DFT results

According to r2SCAN+D3(BJ)-ATM, CuHg2GaTe2S2 (P1) has an energy of mixing from CuHg2GaTe4 and CuHg2GaS4 in the I-4 structure of 21.68 meV/atom.